SiO₂(101) (α-cristobalite, 4.9 single silanols/nm²), band of the O-H stretch of OH bonded to Si (the higher in wavenumber of 2 such; one mode per cell) at the reacting site after the step Y-O-H* + HfCl4 → Y-O-HfCl3* + HCl (earlier: YCp3 binds at O-H and loses Cp as CpH, then H2O replaces the grafted group's Cp with OH, releasing CpH (twice)), 1.6 nm² per periodic cell
functional: DFT (PBEsol)
remark: another conformer than in r2SCAN+rVV10; one OH had gained or lost an atom beforehand, which the equation doesn't show; the product may have lower forms
average bond length for the stretching mode: 0.970 Å